Simulation summary

Fe(110)–ZrSiO4(100) (zircon structure) interface / r²SCAN+rVV10 / interfacial spacing d 1.77 Å
Ni(001)–TiO2-terminated SrTiO3(001) (cubic perovskite structure) interface / r²SCAN+rVV10 / interfacial spacing d 1.87 Å
TiN(001)–ScPO4(100) (zircon structure) interface / r²SCAN+rVV10 / interfacial spacing d 2.11 Å
Ag(111) on HfSiO4(100) (zircon structure) / r²SCAN+rVV10 / interfacial spacing d 2.21 Å
Cu(001)–GeO2(110) (rutile structure) interface / r²SCAN+rVV10 / interfacial spacing d 1.67 Å
Pt(001)–ScPO4(100) (zircon structure) interface / r²SCAN+rVV10 / interfacial spacing d 2.01 Å
Mo(110) on BeO(10−10) (wurtzite structure) / r²SCAN+rVV10 / interfacial spacing d 2.29 Å
Ga(010) on ZrO2(101) (tetragonal zirconia structure) / r²SCAN+rVV10 / interfacial spacing d 1.73 Å
Sn(100)–SrF2(111) (fluorite structure) interface / r²SCAN+rVV10 / interfacial spacing d 2.84 Å
Cr(110)–YAlO3(001) (orthorhombic perovskite structure) interface / r²SCAN+rVV10 / interfacial spacing d 1.63 Å
Ta(110)–ThO2(111) (fluorite structure) interface / r²SCAN+rVV10 / interfacial spacing d 1.81 Å
Ir(111)–HfSiO4(101) (zircon structure) interface / r²SCAN+rVV10 / interfacial spacing d 2.32 Å
Hf(0001)–LiYF4(101) (scheelite structure) interface / r²SCAN+rVV10 / interfacial spacing d 1.66 Å
Ni(001) on Ca-ended CaSnO3(010) (orthorhombic perovskite structure) / r²SCAN+rVV10 / interfacial spacing d 2.02 Å
Cr(110) on TiO2(110) (brookite structure) / r²SCAN+rVV10 / interfacial spacing d 1.25 Å
Fe(110)–Nb2O5(100) (B-type pentoxide structure) interface / r²SCAN+rVV10 / interfacial spacing d 1.59 Å